Compound, Space group, System, Method, Remark, Result
SrAg₄Zn, "P6̄m2, no. 187", +2% biaxial strain in the (0001) plane, DFT-r2SCAN, doubtful, mean density of states in a window of roughly ±0.2 eV centred on EF 0.409 states/eV per atom
La₂FeGaC, "P4/mmm, no. 123", on the lattice of Sc2FeGaC, vdW-DF2, -, mean density of states in a window of roughly ±0.2 eV centred on EF 0.869 states/eV per atom; largest local spin magnetic moment μ_spin 0.090 Bohr magnetons
Ta₂Ga, "I4/mmm, no. 139", on the lattice of Ta2Cd, DFT-HSE06, -, mean density of states in a window of roughly ±0.2 eV centred on EF 0.650 states/eV per atom; avg. Fermi velocity vF 4.473 10⁵ m/s
Mg₅PdIn₂, "I4/mmm, no. 139", +0.5% biaxial strain in the (001) plane, DFT-PBEsol, doubtful, mean density of states in a window of roughly ±0.2 eV centred on EF 0.332 states/eV per atom
SrAu2Ga2, P4/nmm, at 4 GPa, DFT-PBEsol, -, mean density of states in a window of roughly ±0.2 eV centred on EF 0.424 states/eV per atom
Ba₂RuZnN, "P4/mmm, no. 123", -, GAM, -, mean density of states in a window of roughly ±0.2 eV centred on EF 0.618 states/eV per atom; shear modulus (VRH average) 25.56 GPa; Young's modulus (Voigt–Reuss–Hill average) 64.79 GPa; C11 80.43 GPa; C12 6.70 GPa; C13 21.56 GPa
MgZrAg, "P4/nmm, no. 129", -, DFT-r2SCAN, -, mean density of states in a window of roughly ±0.2 eV centred on EF 0.339 states/eV per atom; shear modulus (VRH average) 41.25 GPa; Young's modulus (Voigt–Reuss–Hill average) 104.3 GPa; C11 111.9 GPa; C12 59.01 GPa; C13 57.81 GPa
Ti₄Mo, "I4/m, no. 87", -, DFT-HSE06, -, mean density of states in a window of roughly ±0.2 eV centred on EF 1.058 states/eV per atom
Pd₃Ga, "P6₃/mmc, no. 194", on the lattice of Pd3Al, OFR2, -, mean density of states in a window of roughly ±0.2 eV centred on EF 0.867 states/eV per atom
hcp elemental magnesium, "P6₃/mmc, no. 194", "+3% biaxial strain in the (0001) plane, other dimensions held", DFT-r2SCAN, doubtful, mean density of states in a window of roughly ±0.2 eV centred on EF 0.363 states/eV per atom; strain energy 11.64 meV per atom
HfSn2Se6, C2/m, -, rev-vdW-DF2, doubtful, mean density of states in a window of roughly ±0.2 eV centred on EF 0.158 states/eV per atom
Nb₂PbC, "P6₃/mmc, no. 194", -, OFR2, -, mean density of states in a window of roughly ±0.2 eV centred on EF 0.430 states/eV per atom
La₃Cu₂Li₄, "C2/m, no. 12", -, DFT-HSE06, -, mean density of states in a window of roughly ±0.2 eV centred on EF 0.603 states/eV per atom
Y₃PdIn₅, "P6̄2m, no. 189", -0.75% uniaxial strain along [1-100], r²SCAN+SOC, -, mean density of states in a window of roughly ±0.2 eV centred on EF 0.285 states/eV per atom; strain energy 0.413 meV per atom; uniaxial stress (tension positive) -0.784 GPa
trigonal BaSi2, P-3m1, -1.5% biaxial strain in the (11-20) plane, DFT-PBEsol, -, mean density of states in a window of roughly ±0.2 eV centred on EF 0.378 states/eV per atom; avg. Fermi velocity vF 5.909 10⁵ m/s; strain energy 3.977 meV per atom; average in-plane stress (tensile positive) -1.708 GPa
YScAu₂Si₂, "P3m1, no. 156", -, DFT-PBEsol, -, mean density of states in a window of roughly ±0.2 eV centred on EF 0.394 states/eV per atom
body-centered cubic lanthanum metal, -, -, vdW-DF2, -, mean density of states in a window of roughly ±0.2 eV centred on EF 3.224 states/eV per atom; avg. Fermi velocity vF 2.498 10⁵ m/s
InSnTe₂, "P4/mmm, no. 123", -, DFT-PBEsol, -, mean density of states in a window of roughly ±0.2 eV centred on EF 0.422 states/eV per atom; avg. Fermi velocity vF 6.058 10⁵ m/s
Bi2AsSeCl, I-4m2, -, DFT (LDA), -, mean density of states in a window of roughly ±0.2 eV centred on EF 0.128 states/eV per atom
Cd₆Rh₂Pt, "P3̄m1, no. 164", -, DFT-HSE06, -, mean density of states in a window of roughly ±0.2 eV centred on EF 0.266 states/eV per atom
Cu₃NS₄, "I4̄2m, no. 121", -, r²SCAN+D3(BJ), -, mean density of states in a window of roughly ±0.2 eV centred on EF 0.268 states/eV per atom
HfNi₂Al₅, "I4/mmm, no. 139", -, HSE12s, -, mean density of states in a window of roughly ±0.2 eV centred on EF 0.222 states/eV per atom
TiSe2, P63mc, at 4 GPa, GFN1-xTB (tight binding), -, mean density of states in a window of roughly ±0.2 eV centred on EF 2.039 states/eV per atom
TiWPt₂Al₄, "Pmm2, no. 25", -2% biaxial strain in the (001) plane, optB88-vdW, -, mean density of states in a window of roughly ±0.2 eV centred on EF 0.508 states/eV per atom